Compound; Symmetry; System; Theory; Distance between Na and its 3 nearest N neighbours [Å]; Force constant k of the Na–N stretch (3 nearest N atoms) [eV/Å²]; Na–N distance (4th nearest N atom) [Å]; Bond-stretching force constant k between Na and its 4th closest N atom [eV/Å²]
wurtzite AlN; P63mc; Na on Al's site, charge -2; DFT (r2SCAN); 2.16; 5.3; 2.22; 3.7